First-principles data

rev-vdW-DF2 run on surface reaction CHCCHC_ads → CCHC_ads + CH_ads on Ir(111) with an O precoverage of 5.8 × 10¹⁴ atoms/cm², periodic surface cell of 1.03 square nanometres (remark: the barrier may be too high, as the path starts above the reactants' lowest state; the layer rearranges into a higher form than its reference, and a lower one may exist) finished: C-C distance in the transition state (breaking bond) = 2.30 Å, magnitude of the transition state's imaginary frequency (rigid slab) = 211 cm-1, net Bader charge on the adsorbate in the transition state = -0.76 e, zero-point correction to the forward barrier = -0.06 eV